Simulation summary

Zn on Si's site in β-Si3N4 (space group P63/m) (net spin 1 μB at charge +1 and 2 μB at charge 0) was studied in DD-r2SCAN (remark: the spin is unsure; a lower electronic state was found; one vibration describes it poorly; from an extrapolated curve; such barriers missed their lab check, and real ones can be far lower), where its classical hole capture barrier at charge 0 from the configuration coordinate diagram equals 0.43 eV.
Within DD-r2SCAN, potassium in an interstitial position in α-quartz SiO$_2$ (space group P3$_2$21, #154) (total magnetic moment 1 μB for q = 0 and 0 μB for q = -1, metastable configuration at q = -1) (remark: one charge is never the lowest (negative U); such barriers missed their lab check, and real ones can be far lower) is found to have a classical thermal barrier for electron capture from the 1D configuration-coordinate model, starting charge state 0 of 0.01 eV and a ΔE$_b$ for e⁻ capture (Marcus), initial charge state 0 of 0.02 eV.
Iridium on the gallium site in GaN (N↑ − N↓ equivalent to 1 μB at q = +1 and 2 μB at q = 0) was studied in HISS (remark: the carrier changes its orbital on the way; from an extrapolated curve; such barriers missed their lab check, and real ones can be far lower), where its classical thermal barrier for electron capture from the 1D configuration-coordinate model, starting charge state +1 equals 0.61 eV and its classical hole capture barrier at charge 0 from the configuration coordinate diagram equals 0.78 eV.
The vacancy in Si (N↑ − N↓ equivalent to 0 μB at q = +2 and 1 μB at q = +1) was studied in DD-r2SCAN (remark: the carrier changes its orbital on the way; may be wrong, to judge by measurements; such barriers missed their lab check, and real ones can be far lower), where its classical hole capture barrier at charge +1 from the configuration coordinate diagram equals 0.01 eV and its Marcus activation energy for hole capture by the defect in charge state +1 equals 0.01 eV.